formula	symmetry	functional	remark	highest optical phonon frequency at Γ [cm-1]
Cs2SrMgBi2	P-4m2	SevenNet-l3i5 (machine-learned potential)	without LO-TO splitting	160